Q: What does MACE-MPA-0 (machine-learned potential) give for Zr2RuCo3 in R-3m?
A: The VRH shear modulus G is 49.31 GPa, the isotropic Young's modulus in the Voigt–Reuss–Hill (VRH) scheme is 135.0 GPa, the elastic stiffness c11 is 239.7 GPa, the elastic stiffness c12 is 140.5 GPa, the elastic stiffness c13 is 136.8 GPa and the elastic stiffness c33 is 240.4 GPa.

Task: estimate the r2SCAN+SOC result for Rb2Zn2H4ClF in I4/mmm.
Answer: cell volume per atom 15.3 Å3/atom

Q: What does WC give for the scandium nickel carbide ScNiC2 in Amm2?
A: The cell volume per atom is 10.4 Å3/atom.

Task: estimate the MACE-MPA-0 (machine-learned potential) result for CaB2C2 in Pnnm (remark: without LO-TO splitting).
Answer: ω_max(Γ) 877 cm⁻¹